Computed values

the formation of P(O)(OH)2(OHfF3) and Si(OH)4 from H3PO4 and Si(OH)3(OHfF3) in aqueous solution (undissociated species, c = 1 mol/L, pure H2O as implicit solvent only) was studied in LC-ωPBE-D3(BJ)/SMD//B3LYP-D4 (remark: checked against only a few measurements), where its reaction free energy at 25 °C equals -5.4 kJ/mol. the aqueous reaction SiF3(OSiF3) + H2O → SiF3(OH) + SiF3(OH) (undissociated species, c = 1 mol/L, pure H2O as implicit solvent only) was studied in ωB97M-V/C-PCM//B3LYP-D4 (remark: checked against only a few measurements), where its reaction free energy at 25 °C equals -14.5 kJ/mol. the aqueous reaction H3PO4 + Si(OH)3(NHSiH3) → SiH3(NH2) + Si(OH)3(OP(O)(OH)2) (undissociated molecules at 1 mol/L in pure water, no explicit solvent) was studied in r²SCAN-D4/SMD//B3LYP-D4 (remark: checked against only a few measurements), where its reaction free energy at 25 °C equals -32.0 kJ/mol. Within r²SCAN-D4/SMD//B3LYP-D4, the reaction H3PO4 + Si(OH)3(OAs(OH)2) → Si(OH)3(OP(O)(OH)2) + As(OH)3 in aqueous solution (undissociated species, c = 1 mol/L, pure H2O as implicit solvent only) (remark: checked against only a few measurements) is found to have a reaction free energy at 25 °C of -1.2 kJ/mol. Within DLPNO-CCSD(T)/CBS//B3LYP-D4 plus ωB97M-V/SMD solvation, the aqueous reaction H2O2 + Si(SiH3)(OSiH3)3 → H2O + Si(OSiH3)4 (undissociated molecules at 1 mol/L in pure water, no explicit solvent) (remark: checked against only a few measurements) is found to have a reaction free energy at 25 °C of -555.8 kJ/mol. Within PBE0-D3(BJ)/SMD//B3LYP-D4, the formation of CH3COOH and Si(OH)(GeH3)2(SiH3) from CH3C(O)OOH and SiH(GeH3)2(SiH3) in aqueous solution (undissociated species, c = 1 mol/L, pure H2O as implicit solvent only) (remark: checked against only a few measurements) is found to have a reaction free energy at 25 °C of -389.6 kJ/mol. the formation of HF and Si(OH)3(OSiH3) from H2O and SiF(OH)2(OSiH3) in aqueous solution (undissociated species, c = 1 mol/L, pure H2O as implicit solvent only) was studied in r²SCAN-D4/SMD//B3LYP-D4 (remark: checked against only a few measurements; the continuum hydrates HF too weakly), where its reaction free energy at 25 °C equals 34.9 kJ/mol. Within LC-ωPBE-D3(BJ)/SMD//B3LYP-D4, the aqueous reaction HF + GeH2(GeH3)2 → GeHF(GeH3)2 + H2 (undissociated molecules at 1 mol/L in pure water, no explicit solvent) (remark: checked against only a few measurements; the continuum hydrates HF too weakly) is found to have a reaction free energy at 25 °C of -21.8 kJ/mol. the reaction of W(O)2(OH)(OW(O)2(OH)) with HBr in water to yield W(O)2Br(OH) and W(O)2(OH)2 (undissociated species, c = 1 mol/L, pure H2O as implicit solvent only) was studied in ωB97M-V/C-PCM//B3LYP-D4 (remark: checked against only a few measurements), where its reaction free energy at 25 °C equals -12.6 kJ/mol. Within r²SCAN-D4/SMD//B3LYP-D4, the aqueous reaction HF + H4O7Si4 (SMILES O[Si]12O[SiH]3O[SiH](O[SiH](O3)O1)O2) → H3FO6Si4 (SMILES F[Si]12O[SiH]3O[SiH](O[SiH](O3)O1)O2) + H2O (undissociated species, c = 1 mol/L, pure H2O as implicit solvent only) (remark: checked against only a few measurements; the continuum hydrates HF too weakly) is found to have a reaction free energy at 25 °C of -19.9 kJ/mol. the aqueous reaction CH3C(O)OOH + GeH2(GeH3)2 → CH3COOH + GeH2(GeH3)(OGeH3) (undissociated molecules at 1 mol/L in pure water, no explicit solvent) was studied in PBE0-D3(BJ)/SMD//B3LYP-D4 (remark: checked against only a few measurements), where its reaction free energy at 25 °C equals -326.2 kJ/mol. Within r²SCAN-D4/SMD//B3LYP-D4, the formation of GeHF2(SiH3) and SiH4 from HF and GeHF(SiH3)2 in aqueous solution (undissociated species, c = 1 mol/L, pure H2O as implicit solvent only) (remark: checked against only a few measurements; the continuum hydrates HF too weakly) is found to have a reaction free energy at 25 °C of -55.8 kJ/mol.